rev-vdW-DF2 run on ScCl* on Al/Sc-terminated Al₃Sc(111) precovered with 13.8 Al*/nm², cell cross-section 1.16 nm^2 finished: d_min(Sc–Al), adsorbate Sc to surface Al = 2.81 angstrom, d(Sc–Cl) in the adsorbate = 2.31 angstrom